First-principles data

| Compound | Symmetry | System | Method | Remark | Result |
|---|---|---|---|---|---|
| HfO2(001) (monoclinic, hydroxylated, bridging OH at 7.6 nm⁻²) | - | surface Hf atom (bonded to 6 O, and to O of the adsorbate; 1.1 Å below the adsorbate-free surface's top heavy atom) beside adsorbed atomic O, θ = 0.95 nm⁻² | r²SCAN+rVV10 | - | minimum Hf–O bond length 2.05 Å; maximum bond distance r_max(Hf–O) 2.22 Å; surface–adsorbate Hf–O bond length 2.07 Å |
| 2H-tungsten(IV) selenide | - | Se monovacancy (VSe), total spin moment of 0 μB in the 0 charge state and 1 μB in the -1 charge state | r2SCAN | such energies were too low in their lab check | E_abs for electron photoemission to the conduction band from q = -1 (vertical) 0.22 eV; vertical PL energy, valence band hole captured by the defect at q = -1 0.86 eV; vertical valence-band-to-defect transition energy, initial charge 0 1.07 eV |
| hexagonal lanthanum sesquioxide | P-3m1 | Ti at the La position (TiLa), total spin moment of 0 μB in the -1 charge state and 1 μB in the -2 charge state | HSE06 | the spin is unsure; a lower electronic state was found; the host also self-traps holes; such energies were too low in their lab check | vertical PL energy, valence band hole captured by the defect at q = -2 3.79 eV |
| α-cristobalite SiO2(101) with 4.9 single silanols per nm² | - | reaction O-WCl4* + AlEt3 → O-WEtCl3* + AlEt2Cl (ligand swap with a co-reactant; following O-H* + WCl5 → O-WCl4* + HCl; the grafted W is bonded to one O and one OH of the surface), 1.63 nm² cell | HSE06-D3(BJ)//r²SCAN+rVV10 with a ωB97M-V cluster correction | not checked against measurements | E_ads of the unreacted molecule (negative = bound) -1.36 eV; energy change on going from the separated reactants to the separated products -0.91 eV; reaction energy excluding product desorption (separated reactants to adsorbed products) -2.24 eV; product desorption energy 1.33 eV |
| diamond-cubic Ge | Fd-3m | vacancy of Ge next to interstitial F, in its lowest form at each charge | HSE06 | the spin is unsure | defect relaxation volume in charge state -1 at EF = E_VBM -1.8 Å³; defect relaxation volume in charge state -1 at EF = E_CBM -10.0 Å³; minimum dE_f/dε over defect orientations for biaxial tensile strain in the (001) plane, q = -1, EF at the VBM 7 meV/%; largest (most positive) strain derivative of the formation energy among defect orientations, (001) biaxial tension, charge state -1, Fermi level at the valence band maximum 18 meV/%; dE_f/dε for uniaxial stress ∥ [110] (ε > 0 in tension, q = -1, EF = E_VBM, min. over orientations) -35 meV/%; formation energy change per unit tensile strain under [110] uniaxial stress, highest value over orientations, q = -1, EF at the valence band maximum 49 meV/% |
| α-gallium sesquioxide | R-3c | P at the O position (PO), net charge -1 e | HSE06 (partly with r²SCAN force constants) + T-matrix | not checked against measurements; the defect's scattering is probably a little low; a charged defect's resonance can depend on the cell's size | lowest resonance frequency in phonon scattering from the phase shifts, including broad resonances 2.3 THz |
| Al(CH3CH(CH2)CH3)3 adsorbed on the Al-terminated RuAl(100) surface | - | - | rev-vdW-DF2 | - | smallest bond length between H of the adsorbate and Al of the surface 2.01 Å |
| wurtzite AlN | P63mc | Sc on Al's site next to interstitial N, charge 0, spin 1/2, about Cs symmetry, nucleus: Al with 4 N at 1.87 to 1.90 Å, 4.57 Å from the atom with the most spin, mean of 2 alike | PBEsol on HSE06 geometries | - | ²⁷Al quadrupolar coupling constant -2.19 MHz; site spin magnetisation (Voronoi-cell integration) 0.003 electrons |
| monoclinic zirconium(IV) oxide | P21/c | Be at the Zr position (BeZr), total spin moment of 0 μB in the 0 charge state and 1 μB in the -1 charge state, with a metastable structure in the -1 charge state | HISS | it has rearranged away from the named sites; the same atoms are lower as another defect; a lower electronic state was found; one charge is never the lowest (negative U); one vibration describes it poorly; the host also self-traps holes; such barriers missed their lab check, and real ones can be far lower | classical hole-capture energy barrier from the crossing of the configuration-coordinate curves, initial charge -1 0.77 eV |
| 4H-SiC | P63mc | Mg on Si's site next to Ti on Si's site, 4H polytype, charge 0, C1 symmetry, local vibrational mode: the highest of 4, mostly of atoms other than the defect's Mg, in a phonon gap | r2SCAN | the ground state's spin is unsure | kinetic energy fraction of the mode localized on a C neighbor at 2.05 Å from the defect Mg 0.58; kinetic energy distribution (KED) fraction for the Mg atom in the defect 0.09; squared amplitude of the normalized mass-weighted eigenvector on a Ti atom close to the defect 0.07 |
| the reaction Rh(EtCp)(chd)* + O* → Rh(cyclo[CH2CHCHCHCHCH])(EtCp)* + OH* on Rh(111) precovered with 7.6 O per nm² | - | 1.57 nm² cell, chd: 1,3-cyclohexadiene | harmonic transition-state theory on rev-vdW-DF2 | this method missed its lab check on clean surfaces' barriers; the layer rearranges into a lower form than its reference; includes a transfer of charge that depends on the cell, and is probably overstated; the layer has a lower arrangement that the search missed; the search may have missed a lower arrangement of the layer; may be too fast, as any rise to the separated fragments isn't counted | log10 of the site-normalized forward rate constant in s⁻¹ at unit coverages, 200 °C 7.3; log10 of the site-normalized forward rate constant in s⁻¹ at unit coverages, 300 °C 8.3; log10 of the site-normalized forward rate constant in s⁻¹ at unit coverages, 400 °C 8.9 |
| HfF4(-111) | - | reaction Hf(CH3)2* + F* + Al(CH3)3(g) → Hf(CH3)3* + AlF(CH3)2(g) at a top Hf atom (originally bonded to 6 F), 1.78 nm² cell | r²SCAN+rVV10 | not checked against measurements | ligand-uptake reaction energy 0.91 eV |
| amorphous Ga-Zn oxide (Ga:Zn = 1:1) | - | O atom (bonded to 1 Ga and 3 Zn; 3.17 Å from the defect) at an O vacancy (charge 0; the missing O was bonded to 1 Ga and 2 Zn; nearest metals Ga at 1.4 Å, Zn at 1.5 Å, Zn at 1.8 Å, Ga at 3.3 Å and Ga at 3.4 Å) | LAK on r²SCAN geometries | such values missed their lab check; a learned potential made the glass | nuclear quadrupole coupling constant C_Q of ¹⁷O -2.21 MHz |
| grain-boundary diffusion of Ta in the Σ9 (114)[1-10] symmetric tilt boundary of bcc Mo | - | - | r2SCAN | this method missed its lab check; may depend on the cell's width | activation energy for diffusion along [1-10] (including any defect formation energy) 3.42 eV; minimum activation energy over directions, referenced to bulk diffusion -1.07 eV; activation energy in the easiest direction minus the bulk value, plus the segregation energy -1.47 eV |
| orthorhombic nickel monosilicide | Pnma | free-standing 1.28 nm thick (100) film, conduction along [010] at 300 K, partitioned by atomic-sphere projection weights, slab of 20 atomic layers cleaved to leave Si 0.87 Å above the underlying Ni plane on each face, ordered array of 5.4 Cl adatoms per nm² on the upper face | r2SCAN | - | layer-resolved ballistic conductance fraction (layer 18 from the top, Ni plane) 8.9 %; layer-resolved ballistic conductance fraction (layer 19 from the top, Ni plane) 11.4 %; layer-resolved ballistic conductance fraction (layer 20 from the top, Si plane) 3.0 % |
| Mn/ML-WS2 (single adatom) at 3% biaxial tension | - | - | rev-vdW-DF2 | the same calculation in r2SCAN+rVV10 missed its lab check on metal adatoms; a closer site of lower spin may have been missed; functionals disagree on its spin | adsorption energy relative to the free atom (negative = bound) -0.692 eV |
| gas-phase reaction Ru(cyclo[CHCHCHCHN])(EtCp) + Si(NH2)4 → Ru(cyclo[CHCHCHCHN])(NHSi(NH2)3) + EtCpH | - | second reactant: a molecular model of an amino group; surface modeled: silicon nitride; EtCpH: 1-ethylcyclopentadiene | transition-state theory with Eckart tunneling on PBE0-D3(BJ)//ωB97X-D3(BJ) | not checked against measurements; another of the model's groups binds in the highest saddle, which may lie too low | log10 k at 100 °C (high-pressure limit, k in cm³ molecule⁻¹ s⁻¹) -40.5; log10 k at 200 °C (high-pressure limit, k in cm³ molecule⁻¹ s⁻¹) -35.3; log10 k at 300 °C (high-pressure limit, k in cm³ molecule⁻¹ s⁻¹) -31.9; log10 k at 400 °C (high-pressure limit, k in cm³ molecule⁻¹ s⁻¹) -29.5 |
| InGaZnO4 (amorphous, surface OH: 6.9 nm⁻²) | - | band of the bend of OH bonded to two Zn (mixed with the bend of OH bonded to Ga; the higher in wavenumber of 2 such; one mode per cell) at the reacting site after the step O-H* + O-ZnEt* → (O)2Zn* + C2H6 (earlier: ZnEt2 binds at O-H and loses Et as C2H6), supercell cross-section 1.2 nm² | rev-vdW-DF2 | not checked against measurements; one small patch, and a learned potential made the glass; the product may have lower forms | IR intensity per cell with the field normal to the surface 2.0 km/mol |
| cubic diamond (carbon) | - | substitutional Ba impurity (BaC), q = +2, 2 unpaired spins | r2SCAN | - | Ba-C bond length (4 nearest C atoms) 2.11 Å; longitudinal force constant ΦL(Ba–C) for the 4 C atoms nearest to Ba 17.0 eV/Å² |
| metathesis reaction SiCl(CH3)3 + GeH4 → SiHCl(CH3)2 + GeH3CH3 in the gas phase | - | - | PW6B95-D3(BJ)//ωB97X-D3(BJ) | not checked against measurements | molar reaction enthalpy ΔrH at T = 298 K 23.8 kJ/mol |
| the reaction SiF3N(CH3)2* → SiF2N(CH3)2* + F* on Si-terminated HfSi(210) (axes b < c < a) | - | - | RPBE//rev-vdW-DF2 | the barrier may be too low, as DFT didn't follow the whole path; DFT didn't follow the whole path; the reactant is unbound in this method, so this means little | reaction barrier measured from the adsorbed reactant 0.42 eV |
| SiO2 on Si(111) | - | Si atom (bonded to 4 O at 1.59 to 1.75 Å; 2.3 Å from the defect's centre; 1.8 Å into the amorphous SiO2 from the interface) at interstitial H (charge +1; 1.4 Å into the amorphous SiO2 from the interface) in a stack | r²SCAN ΔSCF on HSE06 geometries | atoms' shifts narrowly missed their lab check; one small model of the interface; the frozen core made Si's shifts 12% too large in test molecules | Si 2p binding energy shift with respect to the same atom without the defect 1.40 eV |
| amorphous In-Zn oxide (In:Zn = 1:1) | - | Zn atom (neighbours O at 1.93, 1.96 and 2.11 Å; H at 1.70 Å; nearest metal Zn at 2.62 Å; 1.7 Å from the defect) at interstitial H (charge -1; as H on metal; nearest metals Zn at 1.7 Å, Zn at 1.7 Å, Zn at 2.1 Å, In at 3.4 Å and Zn at 3.5 Å) | r²SCAN ΔSCF | not checked against measurements; a learned potential made the glass; usually not the lowest form at this charge; includes a lasting rearrangement of the glass; without the cell's charged background, about 0.2 eV higher per unit of positive charge | Zn 2p BE shift vs. mean Zn BE of the defect-free film 0.43 eV |
| β-Si3N4(0001) terminated with 6.0 NH2/nm² and 6.0 NH/nm² | - | etch step (*N)2(*NH)Si(NH2) + HF(g) + H2O(g) → (*N)(*NH)SiF(NH2) + *NH + H2O(g) (HF breaking the Si-N back bond (to *N), with H2O as the proton's relay), 1.50 nm^2 surface supercell | ωB97M-V//r²SCAN+rVV10 | not checked against measurements; a better way to the gas may need less | E_des of the gaseous product 0.52 eV |